r²SCAN+U predicts that the (100) surface of Y2MnO4(AsO4) [I-4m2] (top layer 2 O, then Y2MnO4As, from the bulk band edges) has an ionisation energy of 7.08 eV. r²SCAN+U predicts that an Ag2NiGaF7(011) slab [Imma] (top layer 2 F (out of 3 F), then F, from the bulk band edges) has an ionisation energy of 7.27 eV.